Q: What does DFT (r2SCAN) give for Ca₆SnO₈ (#225) (remark: without LO-TO splitting)?
A: The highest zone-center phonon is 544 cm⁻¹.

Q: What does DFT (r2SCAN) give for Al₂GeSe (#122)?
A: The mean phonon frequency (Al) is 275 cm-1, the mean phonon frequency (Ge) is 175 cm-1 and the mean phonon frequency (Se) is 145 cm-1.